Calculated properties

Zn substituting for one Si atom at a depth of 2.5 Å in Ni/Si-terminated NiSi(111), shortest axis b, longest axis c by rev-vdW-DF2 => height h of Zn above the top atoms of the bare surface -2.40 Å, Zn displacement from the ideal lattice site 0.11 Å, nearest Zn–Ni separation 2.38 Å, nearest Zn–Si separation 2.66 Å, Bader charge of the zinc atom 0.29 e, maximum atomic displacement d_max in the host 0.24 Å
Zn_Ru in Ru(10-10) (site depth 3.0 Å) by rev-vdW-DF2 => height h of Zn above the top atoms of the bare surface -3.04 Å, Zn displacement from the ideal lattice site 0.04 Å, nearest Zn–Ru separation 2.67 Å, Bader charge of the zinc atom 0.32 e, maximum atomic displacement d_max in the host 0.03 Å
Zn_Ti in TiSi2(111) (C54 phase, Si-terminated, site depth 1.0 Å), axis convention a < b < c by rev-vdW-DF2 (remark: the clean surface is partly reconstructed) => height h of Zn above the top atoms of the bare surface -0.83 Å, Zn displacement from the ideal lattice site 0.32 Å, nearest Zn–Si separation 2.49 Å, nearest Zn–Ti separation 2.98 Å, Bader charge of the zinc atom 0.14 e, maximum atomic displacement d_max in the host 0.41 Å
substitutional Zn on one Al site 5.8 Å below the Al-terminated RuAl(100) surface by rev-vdW-DF2 => height h of Zn above the top atoms of the bare surface -5.79 Å, Zn displacement from the ideal lattice site 0.00 Å, nearest Zn–Ru separation 2.59 Å, nearest Zn–Al separation 2.98 Å, Bader charge of the zinc atom 0.26 e, maximum atomic displacement d_max in the host 0.01 Å
one substitutional zinc atom on the molybdenum sublattice 1.2 Å below the hexagonal MoSi2(10-11) surface terminated by silicon, Zn shifts off the site during geometry optimization by rev-vdW-DF2 => height h of Zn above the top atoms of the bare surface -0.09 Å, Zn displacement from the ideal lattice site 1.26 Å, nearest Zn–Si separation 2.50 Å, nearest Zn–Mo separation 3.01 Å, Bader charge of the zinc atom 0.21 e, maximum atomic displacement d_max in the host 0.21 Å